First-principles data

initially clean Si(100)-p(2×2) with buckled dimers after adsorption of 0.8 HCl molecules per nm², simulation cell with a 1.18 nm² cross-section parallel to the surface by rev-vdW-DF2//r²SCAN+rVV10 (remark: r2SCAN+rVV10 missed its lab check on level shifts) → surface-modification-induced change in vacuum level relative to the electrostatic potential at the slab center 0.09 eV
β-Si3N4(0001) with 6.0 OH and 6.0 NH per nm², after replacing 6.0 OH per nm² by F, 1.50 nm² cell by HSE06//r²SCAN+rVV10 (remark: the starting surface has a lower form) → surface-modification-induced change in vacuum level relative to the electrostatic potential at the slab center -0.31 eV
a-HfO2 (6.7 OH/nm²) with 5.0 HF/nm² adsorbed, simulation cell with a 1.20 nm² cross-section parallel to the surface by rev-vdW-DF2//r²SCAN+rVV10 (remark: a rebuilt layer, which a real surface needn't reach; one patch of a glass that a learned potential made) → surface-modification-induced change in vacuum level relative to the electrostatic potential at the slab center 0.57 eV
initially bare Si0.5Ge0.5(100), with buckled dimers (p(2×2)), after adsorbing 3.3 HCl per nm², simulation cell with a 1.23 nm² cross-section parallel to the surface by RPBE//r²SCAN+rVV10 (remark: one random arrangement of the alloy; r2SCAN+rVV10 missed its lab check on level shifts) → surface-modification-induced change in vacuum level relative to the electrostatic potential at the slab center 0.43 eV
previously adsorbate-free (110) face of rutile-structure SnO2 in which 2 chlorine atoms take the place of each of 7.0 oxygen atoms per nm², simulation cell with a 1.29 nm² cross-section parallel to the surface by HSE06//r²SCAN+rVV10 (remark: a rebuilt layer, which a real surface needn't reach; sensitive to the slab's thickness) → surface-modification-induced change in vacuum level relative to the electrostatic potential at the slab center 0.66 eV
initially clean Ge(100)-p(2×2) with buckled dimers after adsorption of 0.8 HF molecules per nm², simulation cell with a 1.28 nm² cross-section parallel to the surface by r²SCAN+rVV10 (remark: this method missed its lab check on level shifts) → surface-modification-induced change in vacuum level relative to the electrostatic potential at the slab center 0.28 eV
surface obtained by adsorbing 1.7 HF per nm² on the bare (101) face of anatase TiO2, simulation cell with a 1.16 nm² cross-section parallel to the surface by RPBE//r²SCAN+rVV10 → surface-modification-induced change in vacuum level relative to the electrostatic potential at the slab center 0.10 eV
initially bare MgO(100), after replacing 2.8 O per nm² by 2 F each, 1.41 nm² cell by RPBE//r²SCAN+rVV10 (remark: a rebuilt layer, which a real surface needn't reach) → surface-modification-induced change in vacuum level relative to the electrostatic potential at the slab center 0.91 eV
F-covered InP(110) at a coverage of 20.4 F atoms/nm², starting from the clean surface, simulation cell with a 1.47 nm² cross-section parallel to the surface by r²SCAN+rVV10 (remark: a rebuilt layer, which a real surface needn't reach; this method missed its lab check on level shifts) → surface-modification-induced change in vacuum level relative to the electrostatic potential at the slab center 0.24 eV
a rearranged form of amorphous SiO2 with OH, after adsorbing 1.4 HF per nm², 1.45 nm² cell by r²SCAN+rVV10 (remark: a rebuilt layer, which a real surface needn't reach; one patch of a glass that a learned potential made) → surface-modification-induced change in vacuum level relative to the electrostatic potential at the slab center 0.24 eV
La2O3 (0001) facet (hexagonal phase, hydroxylated with OH, rearranged) after an areal HCl uptake of 1.7 nm⁻², simulation cell with a 1.20 nm² cross-section parallel to the surface by r²SCAN+rVV10 (remark: a rebuilt layer, which a real surface needn't reach) → surface-modification-induced change in vacuum level relative to the electrostatic potential at the slab center 1.06 eV
a rearranged form of bare β-Ga2O3(010), after replacing 0.7 O per nm² by 2 Cl each, 1.37 nm² cell by rev-vdW-DF2//r²SCAN+rVV10 (remark: a rebuilt layer, which a real surface needn't reach) → surface-modification-induced change in vacuum level relative to the electrostatic potential at the slab center -0.73 eV
initially bare bixbyite Y2O3(111), after replacing 1.5 O per nm² by 2 Cl each, 1.94 nm² cell by rev-vdW-DF2//r²SCAN+rVV10 → surface-modification-induced change in vacuum level relative to the electrostatic potential at the slab center 0.87 eV
AlN(10-10), with one OH on each top Al and one H on each top N, after adsorbing 6.5 HF per nm², simulation cell with a 0.93 nm² cross-section parallel to the surface by RPBE//r²SCAN+rVV10 (remark: a rebuilt layer, which a real surface needn't reach; the starting surface has a lower form) → surface-modification-induced change in vacuum level relative to the electrostatic potential at the slab center -1.44 eV
initially bare bixbyite In2O3(111), after replacing 0.6 O per nm² by 2 F each, 1.78 nm² cell by rev-vdW-DF2//r²SCAN+rVV10 → surface-modification-induced change in vacuum level relative to the electrostatic potential at the slab center 0.13 eV
rearranged, fluorinated (-111) surface of monoclinic ZrO2 with fluorine on it, after exchange of 0.8 oxygen atoms per square nanometer for 2 F each, simulation cell with a 1.33 nm² cross-section parallel to the surface by RPBE//r²SCAN+rVV10 (remark: a rebuilt layer, which a real surface needn't reach) → surface-modification-induced change in vacuum level relative to the electrostatic potential at the slab center 0.08 eV
hydroxylated wurtzite ZnO(0001) (5.6 bridging OH/nm²) with 1.8 OH/nm² exchanged for Cl, simulation cell with a 1.08 nm² cross-section parallel to the surface by r²SCAN+rVV10 (remark: a rebuilt layer, which a real surface needn't reach; the polar slab has an unscreened field) → surface-modification-induced change in vacuum level relative to the electrostatic potential at the slab center 1.37 eV
originally adsorbate-free amorphous Al2O3 following oxygen-to-chlorine exchange (7.2 O removed per nm², 2 Cl added per O removed), simulation cell with a 1.11 nm² cross-section parallel to the surface by rev-vdW-DF2//r²SCAN+rVV10 (remark: a rebuilt layer, which a real surface needn't reach; one patch of a glass that a learned potential made) → surface-modification-induced change in vacuum level relative to the electrostatic potential at the slab center 1.72 eV
4H-SiC(0001), with one H on each top Si atom, after adsorbing 8.1 H per nm², simulation cell with a 0.98 nm² cross-section parallel to the surface by RPBE//r²SCAN+rVV10 (remark: a rebuilt layer, which a real surface needn't reach; on the hexagonally stacked one of this polytype's two terraces; r2SCAN+rVV10 missed its lab check on level shifts) → surface-modification-induced change in vacuum level relative to the electrostatic potential at the slab center -0.40 eV
Cl-substituted monolayer MoS2 with 11.5 S atoms per nm² replaced, simulation cell with a 1.40 nm² cross-section parallel to the surface by HSE06//r²SCAN+rVV10 → surface-modification-induced change in vacuum level relative to the electrostatic potential at the slab center -1.25 eV
previously adsorbate-free noncrystalline InGaZnO4 surface carrying 3.4 hydrogen adatoms per square nanometer, simulation cell with a 1.16 nm² cross-section parallel to the surface by HSE06//r²SCAN+rVV10 (remark: a rebuilt layer, which a real surface needn't reach; one patch of a glass that a learned potential made) → surface-modification-induced change in vacuum level relative to the electrostatic potential at the slab center -0.81 eV